Compound	Case	Theory	Remark	Result
gas-phase dissociative ionization e⁻ + Me2NNH2 → CH3NNH2⁺ + CH3 + 2 e⁻	parent molecule: 1,1-dimethylhydrazine	r2SCAN-D4//ωB97X-D3(BJ)	-	thermochemical threshold at 0 K 9.43 eV
reaction Ti(N(CH3)2)4* → Ti(CH3NCH2)(N(CH3)2)3* + H* on Si-terminated C54-TiSi2(111) precovered with 17.6 Ti per nm²	surface cell area 1.82 nm²	RPBE//rev-vdW-DF2	the barrier may be too high, as the path starts above the reactants' lowest state; the program warned about an electronic state; the clean surface was searched harder than the layer; it binds differently on the clean surface	ΔE_a,app (covered − clean), with gas-phase reference states -1.52 eV